Computed values

* intermetallic TaAlAg4 (space group F-43m): DFT-PBEsol DOS near EF (about ±0.2 eV) 1.114 states/eV per atom, Voigt–Reuss–Hill shear modulus 28.48 GPa, Hill-averaged Young's modulus 79.74 GPa, elastic constant C11 154.3 GPa, elastic constant C12 122.3 GPa, elastic constant C44 41.91 GPa
* scandium oxide Sc2O (space group P-3m1): DFT-HSE06 lowest optical phonon frequency at Γ (imaginary shown as negative) 186.8 cm-1
* intermetallic NiAu3 (space group P4/mmm), -4.5% biaxial strain parallel to (001), zero out-of-plane strain: DFT-HSE06 DOS near EF (about ±0.2 eV) 0.302 states/eV per atom, ⟨vF⟩ 8.355 10⁵ m/s, elastic strain energy 75.97 meV atom⁻¹, mean in-plane stress σ∥ (positive = tensile) -19.53 GPa
* intermetallic MoCuNi2 (space group Pmm2): revTPSS heat of formation 0.11 eV per atom
* intermetallic MgYZn2In (space group I-4m2): DFT-PBEsol lowest optical phonon frequency at Γ (imaginary shown as negative) 90.47 cm-1
* Hg5S2SeTe2 (space group I-4m2): DFT-HSE06 calculated bandgap 0.00 eV
* ScGaN2 (space group P4/nmm), on the lattice of ScAlN2: B1WC calculated bandgap 1.38 eV
* intermetallic MgRh2In (space group R-3m): WC DOS near EF (about ±0.4 eV) 0.389 states/eV per atom
* hafnium nickel germanide Hf6NiGe2 (space group P-62m), uniaxial strain ε = -1% along [0001]: DFT-PBEsol (remark: without LO-TO splitting) highest Γ-point phonon frequency 227 cm-1
* YHCl2 (space group P63/mmc): rVV10 heat of formation -1.97 eV per atom
* cesium lithium iodide Cs2Li3I5 (space group C2/m), under 2 GPa: DFT-r2SCAN atomic volume 35.0 Å³ per atom
* manganese rhodium bismuth antimonide Mn2Rh2BiSb (space group P-4m2): HSE03 DOS near EF (about ±0.4 eV) 0.543 states/eV per atom, spin polarization near the Fermi level -4.13 %, maximum local spin moment 4.411 μB, alloy formation enthalpy from the F-43m parent compounds MnRhSb and MnRhBi 1.809 meV atom⁻¹
* C2GeSi5 (space group P3m1): PET-OMat-S (machine-learned potential) atomic volume 14.9 Å³ per atom
* magnesium cadmium telluride MgCd2Te3 (space group P3m1): PET-OMat-S (machine-learned potential) atomic volume 35.7 Å³ per atom
* Hf3SSe3Te2 (space group P3m1): r2SCAN-L DOS near EF (about ±0.2 eV) 0.154 states/eV per atom
* indium aluminum telluride InAl2Te3 (space group C2/m): HSE06+D3(BJ) calculated bandgap 1.58 eV